We ran DD-PBE0 on HSE06 geometries on the zirconium–vacancy complex ($\mathrm{Zr_{Al}}$–$\mathrm{v_{N}}$) in wurtzite aluminium nitride [P6$_{3}$mc] (charge +1, spin 1/2, about Cs symmetry, nucleus: Zr with 4 N at 2.04 to 2.79 Å, part of the defect and with the most spin) (remark: hardly checked against measurements for such a metal; the orbital term is left out, and may be large; the isotropic part lacks core polarization) and found that its ⁹¹Zr dipolar hyperfine term T (A∥ = a$_{iso}$ + 2T) is 17.0 MHz.
When an O atom (bonded to 2 In and 1 Ga; 2.93 Å from the defect) at interstitial H (charge +1; as a hydroxyl; nearest metals Ga at 2.3 Å, Ga at 2.4 Å, Ga at 2.7 Å, Ga at 2.8 Å and In at 2.9 Å) in amorphous In-Ga oxide (In:Ga = 1:1) is calculated with r2SCAN (remark: not checked against measurements; a learned potential made the glass; without the cell's charged background, about 0.2 eV higher per unit of positive charge; with the core hole its sign may differ), the initial-state O 1s core-level binding energy shift relative to the O average in the defect-free film is 0.02 eV and the initial-state O 1s core-level binding energy shift relative to the same atom in the defect-free structure is 0.15 eV.
When the aqueous cleavage of the Nb-O bond of NbO(OH)2-ONbO(OH)2 (a cluster model of Nb2O5) by HCl (3 further explicit waters, etchant at 1 mol/L, its parts already together, a path on which the metal first binds the new group) is calculated with ωB97M-V/C-PCM//B3LYP-D4 (remark: this method missed its lab check; the change with temperature is unreliable; the metal has fewer neighbors than in many solids, so may react far more easily than its film; the metal may hold too few waters; ωB97M-V's barriers on metals are below measured ones; forms with a further bridge, which can be much lower, were left out), the decadic logarithm of the Eyring–Polanyi rate per bond in s⁻¹ at 80 °C with the pre-formed etchant complex at 1 mol dm⁻³ is 6.5.
We ran binary-encounter-Bethe (BEB) theory on G0W0 levels//ωB97X-D3(BJ) on gaseous GeMe3(SiCl3) (name: trimethyl(trichlorosilyl)germane) (remark: not checked against measurements) and found that its electron energy at the ionization cross section maximum is 67 eV.
When Ag impurity at the Σ7 (321)[$\bar{1}$11] symmetric tilt grain boundary of face-centered cubic Ir (one segregated atom for every 0.83 nm² of boundary) is calculated with r2SCAN (remark: not checked against measurements), the free-surface segregation energy, ΔE$_{seg}$^FS, relative to substitutional solute in bulk Ir, for the lowest-energy site on either fracture surface (negative = segregation favored) is -2.32 eV.
When an H atom (of a hydroxyl; nearest O at 0.973 and 1.82 Å; its O has Zn at 2.04 Å (which has 5 O), Ga at 2.10 Å (5 O), Zn at 2.15 Å (5 O)) at interstitial H (charge -1; as a hydroxyl; nearest metals Zn at 2.5 Å, Ga at 2.5 Å, Zn at 2.6 Å, Ga at 2.7 Å and Zn at 2.8 Å) in amorphous In-Ga-Zn oxide (In:Ga:Zn = 1:1:2) is calculated with HSE06 on r2SCAN geometries (remark: such values missed their lab check, which had only other elements; a learned potential made the glass; metals trap two of the electrons, and in HSE06 such forms are almost never as stable as charge +1; includes a lasting rearrangement of the glass), the C_Q(²H) is 0.264 MHz and the quadrupole asymmetry parameter η is 0.02.
We ran r2SCAN on a Ga atom (bonded to 6 O; 3.94 Å from the defect) at interstitial H (charge +1; as a hydroxyl; nearest metals Ga at 2.6 Å, Ga at 2.6 Å, Ga at 2.7 Å, Ga at 3.1 Å and In at 3.3 Å) in amorphous indium gallium oxide with an atomic In:Ga ratio of 1:2 (remark: not checked against measurements; a learned potential made the glass; includes a lasting rearrangement of the glass; without the cell's charged background, about 0.2 eV higher per unit of positive charge; with the core hole its sign may differ) and found that its initial-state Ga 1s core-level binding energy shift relative to the Ga average in the defect-free film is 0.18 eV and its initial-state Ga 1s core-level binding energy shift relative to the same atom in the defect-free structure is 0.11 eV.
We ran r2SCAN on a hafnium dopant on a nickel site ($\mathrm{Hf_{Ni}}$) in nickel disilicide [Fm$\bar{3}$m] (rich limits from the elemental reference phases or the onset of spontaneous vacancy formation, neglecting secondary compound phases) (remark: not checked against measurements) and found that its solution energy of Hf under Ni-rich conditions, relative to bulk Hf is 2.77 eV and its solution energy of Hf under Si-rich conditions, relative to bulk Hf is 2.43 eV.
We ran binary-encounter-Bethe (BEB) theory on G0W0 levels//ωB97X-D3(BJ) on gaseous SiCl(OMe)3 (name: chlorotrimethoxysilane) (remark: not checked against measurements) and found that its electron energy at the ionization cross section maximum is 80 eV.
When indium monoarsenide [F$\bar{4}$3m] (strained along the (100) plane normal, no lateral cell relaxation) is calculated with r2SCAN (remark: not checked against measurements), the ideal strength under uniaxial strain (first maximum of the true stress) is 15.4 GPa, the engineering tensile strain at peak stress is 36 % and the ideal strength normalized by the longitudinal modulus is 0.187.
We ran r2SCAN on an O atom (bonded to 3 In and 1 Zn; 2.73 Å from the defect) at interstitial H (charge -1; as H on metal; nearest metals In at 1.8 Å, In at 2.3 Å, In at 2.7 Å, In at 3.0 Å and Ga at 3.2 Å) in amorphous indium gallium zinc oxide with an atomic ratio of In:Ga:Zn = 3:1:1 (remark: such values missed their lab check; a learned potential made the glass; usually not the lowest form at this charge) and found that its ¹⁷O quadrupolar coupling constant C_Q is 2.89 MHz and its quadrupole asymmetry parameter η is 0.26.
When boron nitride [P6$_{3}$mc] (WZ, (0001)[2$\bar{1}$$\bar{1}$0] shear loading, other σ$_{ij}$ = 0) is calculated with RPBE, the shear stress (true) at 21% applied shear strain is 58.6 GPa, the shear stress (true) at 24.5% applied shear strain is 64.5 GPa, the shear stress (true) at 28% applied shear strain is 68.3 GPa and the shear stress (true) at 28.9% applied shear strain is 68.4 GPa.